Simulation summary

[DFT-r2SCAN] a Si dangling bond (backed by three C) with added F near the interface of SiO2 on 4H-SiC(11-20), 0.8 Å into the 4H-SiC from interface 2 (remark: one site in one model; the site was built around H, so may be tight; a lower structure may be missing; not checked against measurements): binding energy (positive if bound) relative to interstitial F 5.7 Å into the 4H-SiC (Fermi level at the VBM of 4H-SiC) = 5.11 eV, binding energy (positive if bound) relative to interstitial F 5.7 Å into the 4H-SiC (Fermi level at mid-gap of 4H-SiC) = 6.12 eV, binding energy (positive if bound) relative to interstitial F 5.7 Å into the 4H-SiC (Fermi level at the CBM of 4H-SiC) = 4.78 eV